Computed values

optB88-vdW run on Ca₂HfZrSb₄ (P2/m), Se(Sb) defect (next to 3 Ca, 1 Hf and 2 Zr), substituted fraction x = 1/16 (remark: doubtful: it includes the strain energy of another functional's geometry) finished: ΔE_sub = -1.45 eV
DFT-HSE06 run on In₄GaBAs₆ (P1), Ge(B) defect, substituted fraction x = 1/4 (remark: doubtful: it includes the strain energy of another functional's geometry) finished: ΔE_sub = -1.50 eV
TM run on hexagonal ZrP (P63/mmc), S substituting for P (site 1 of 2), 1 in 16 (remark: doubtful: it includes the strain energy of another functional's geometry) finished: ΔE_sub = -0.33 eV
DFT-PBEsol run on fluorite-type PtAl₂, Bi(Pt) defect, substituted fraction x = 1/16 finished: ΔE_sub = 3.03 eV
DFT-r2SCAN run on TiAu₂ (I4/mmm), Mn(Ti) defect, substituted fraction x = 1/9 finished: ΔE_sub = 0.55 eV
SevenNet-0 (machine-learned potential) run on Pt2CuAl (P4/mmm), Sc substituting for Pt, 1 in 16 finished: ΔE_sub = -0.22 eV
SOGGA run on Ca2Pt3CuGa4 (P-4m2), Au substituting for Cu, 1 in 4 (remark: doubtful: it includes the strain energy of another functional's geometry) finished: ΔE_sub = -0.52 eV
DFT-HSE06 run on KInBr₃ (P-3), Sr(K) defect (9-fold site), substituted fraction x = 1/8 finished: ΔE_sub = -0.68 eV
r2SCAN+rVV10 run on Cr₂NiB₂ (P4/mbm), N(B) defect, substituted fraction x = 1/16 finished: ΔE_sub = 1.97 eV
r2SCAN+D3(BJ) run on LaPdIn₄ (P2₁/m), Ga(In) defect (6-fold site), substituted fraction x = 1/16 finished: ΔE_sub = 0.33 eV
r2SCAN+D3(BJ) run on As2Se3 (C2/m), Rh substituting for As (6-fold site), 1 in 12 finished: ΔE_sub = -1.14 eV
r2SCAN+rVV10 run on IrB (Cmcm), Co(Ir) defect, substituted fraction x = 1/16 finished: ΔE_sub = 0.83 eV